Simulation summary

We ran r²SCAN+D3(BJ) on SnSi2P3 [P1, No. 1] and found that its E_f is -0.1 eV/atom. We ran HSE06 on Nb3As [Pm-3n] (remark: without LO-TO splitting) and found that its ω_max(Γ) is 286 cm⁻¹. When CaHgC4N4S4 [I-4, No. 82] is calculated with r2SCAN (remark: without LO-TO splitting), the ω_max(Γ) is 2167 cm⁻¹. When half-Heusler NbRuSb [F-43m] is calculated with LDA, the atomic volume is 19 Å³ per atom. When scandium monotelluride [P6_3/mmc, No. 194] is calculated with PBEsol, the minimum optical phonon frequency ω_min at the Γ point (imaginary modes negative) is 77.11 cm⁻¹. When CsPbBiF6 [P312, No. 149] is calculated with LDA, the E_f is -2.5 eV/atom. We ran GW (G0W0@r²SCAN) on lithium strontium orthosilicate [I-42m, No. 121] and found that its computed E_g^dir is 8.282 eV. We ran PBEsol on TiPtCu2 [P4/mmm] (remark: without LO-TO splitting) and found that its ω_max(Γ) is 244 cm⁻¹.